Task: estimate the PBEsol result for Li3IrPd2 [P-6m2].
Answer: phonon contribution to the resistivity at T = 300 K along the best-conducting axis 3.59 μΩ·cm, electrical resistivity anisotropy ratio (max/min) 39.22, electron-phonon resistivity at 77 K in the Ziman approximation 0.91 μΩ·cm, temperature coefficient of resistivity (TCR) due to electron-phonon scattering at 300 K 0.36 % per K, electron momentum relaxation time at 300 K (Drude model) 22.3 fs and PBEsol plasma energy 6.42 eV

Task: estimate the PBEsol result for KC3 [P-3m1].
Answer: phonon contribution to the resistivity at T = 300 K along the best-conducting axis 7.32 μΩ·cm, electrical resistivity anisotropy ratio (max/min) 37.77 and resistivity of a square wire of width 8 nm at 300 K 16.6 μΩ·cm